Formula; Functional; Result
adsorbed CHC(C)NCHC on Ni(111); rev-vdW-DF2; "d_min(C–Ni), adsorbate C to surface Ni 1.82 angstrom; length of the longest C-C bond within the adsorbed species 1.46 angstrom; largest C-H bond length inside the adsorbate 1.11 angstrom; largest C-N bond length inside the adsorbate 1.38 angstrom"
CH2OH* on the Ni-terminated δ-Ni2Si(100) surface (axes b < a < c); rev-vdW-DF2; "d_min(C–Ni), adsorbate C to surface Ni 1.97 angstrom; d_min(O–Ni), adsorbate O to surface Ni 2.07 angstrom; intramolecular C–H bond length of the adsorbed species 1.10 angstrom; intramolecular C–O bond length of the adsorbed species 1.47 angstrom; intramolecular O–H bond length of the adsorbed species 0.98 angstrom"